At the HSE06 level, Li<sub>4</sub>CrVO<sub>6</sub> (C2) shows a theoretical band gap of 2.44 eV.
At the HSE06 level, NaPb2OsO6 (P21/c) shows a theoretical band gap of 0.00 eV.
At the r2SCAN level, TiTaNb6 (Amm2) shows a theoretical band gap of 0.00 eV.
According to HSE06, Rb<sub>2</sub>Pa<sub>2</sub>NpSe<sub>6</sub> (C2/m) has a theoretical band gap of 0.33 eV.
At the r2SCAN+rVV10 level, Na2EuZnSb2 (Pmc21) shows a theoretical band gap of 0.00 eV.
According to HSE06, Ba2Mg3Bi4 (Cmce) has a theoretical band gap of 0.00 eV.
According to r2SCAN+rVV10, NaBaNbS<sub>4</sub> (P2<sub>1</sub>/c) has a theoretical band gap of 2.57 eV.
According to r2SCAN+U, MnSc<sub>2</sub>CrO<sub>6</sub> (P2<sub>1</sub>/c) has a theoretical band gap of 1.67 eV.